| Formula | Symmetry | Case | Method | Result |
|---|---|---|---|---|
| (110)-oriented tetragonal Co2FeHf surface | P4/mmm, No. 123 | - | r²SCAN | surface energy 2.19 J/m² |
| tetragonal LuN4Pa3 | P4/nmm, No. 129 | face: (0 0 1), rich: Pa | r²SCAN | surface energy of the lowest termination of (001) at the Pa-rich limit 1.59 J/m²; work function of the lowest termination of (001) at the Pa-rich limit 1.63 eV |
| orthorhombic Bi2Cl4S | Ima2, No. 46 | - | r²SCAN+D4 | volume 29.9 Å³ per atom |
| trigonal Ga2Hf3InSe9 | P-31m, No. 162 | - | r²SCAN+rVV10 | volume 25.6 Å³ per atom |